{"compound": "hexagonal Ru", "space_group": "No. 194", "system": "Os replacing Ru at the coherent twin interface with (10-12) twin plane", "method": "DFT (r2SCAN)", "remark": "not checked against measurements", "ΔE_seg (smaller-volume site in the fault plane, negative = segregation favored) [eV]": 0.014}